Simulation summary

Co3 Cu2 Ni1 (Pm) / MACE-MPA-0 (machine-learned potential) / compression modulus: 173 GPa